Simulation summary

Q: What does ωB97X-D3(BJ) give for gaseous Ni(CO)3(NMe3) (name: tricarbonyl(trimethylamine)nickel)?
A: The ZPE correction is 4.019 eV.

Q: What does HSE give for the Σ51 (117)[1-10] symmetric tilt grain boundary in diamond-cubic Ge (remark: from thin grains and few k-points, so it can be tenths of an eV off; may depend on the cell's size)?
A: The calculated Eg is 0.83 eV, the highest filled level measured from the bulk valence band maximum is -0.28 eV and the lowest unoccupied level relative to the bulk conduction band minimum is -0.16 eV.

Task: estimate the r2SCAN+rVV10 result for the reaction N-H* + Zr(NMe2)4 → N-Zr(NMe2)3* + HNMe2 (first ligand exchange) on β-Si3N4(0001) with 6.0 NH2 and 6.0 NH per nm² (1.50 nm² cell).
Answer: TS distance between the H and N atoms that become bonded 1.27 Å, TS distance between the Zr and N atoms that become bonded 2.46 Å, R(N-H) in the transition-state geometry, bond broken 1.34 Å, R(Zr-N) in the transition-state geometry, bond broken 2.25 Å and lower-bound estimate of the transition structure's imaginary frequency 1203 1/cm

Q: What does HSE06 on r2SCAN+rVV10 geometries give for a free-standing ZrO$_{2}$ slab (parent phase: antipolar orthorhombic Pbca, orientation: (100), cation layers: 6) (indexed on a 10.1 × 5.3 × 5.1 Å cell, with 2 H2O taken up on each face per 27 Å² cell) (remark: not checked against measurements; sensitive to the arrangement of H; the k-mesh can miss a band edge)?
A: The E$_{vac}$ − E$_{VBM}$ averaged over both surfaces is 8.13 eV, the depth of the conduction band minimum below the vacuum level, averaged over both faces is 2.51 eV and the calculated VBM–CBM gap (counting any surface states) is 5.61 eV.